At the PET-MAD-S 1.6 (machine-learned potential) level, Ag₃Cd₂HgP₃S₁₂ (No. 5) shows a Voigt–Reuss–Hill shear modulus of 9.75 GPa, an isotropic Young's modulus in the Voigt–Reuss–Hill (VRH) scheme of 26.63 GPa, a highest zone-center phonon frequency of the computed cell of 534.5 1/cm, an enthalpy of mixing ΔH_mix from the I4̄ end members AgHgPS₄ and AgCdPS₄ of -0.170 meV per atom, a Poisson's ratio νH in the Hill approximation of 0.365 and a longitudinal wave velocity of the polycrystalline aggregate of 3.412 km/s. According to PET-MAD-S 1.6 (machine-learned potential), the (110) surface of Sr3Ca4Zn (P4/mmm) (8.2 Å film) has a surface energy of 0.46 J/m². At the r2SCAN+rVV10 level, ordered MoS₀.₅Te₀.₂₅Se₁.₂₅ (No. 6) shows an incompressibility of 50 GPa. At the DFT-LDA level, a MoNiB₂(010) slab (No. 11) (4.5 Å thick film) (remark: doubtful: it includes the strain energy of another functional's geometry) shows a surface energy of 3.81 J/m².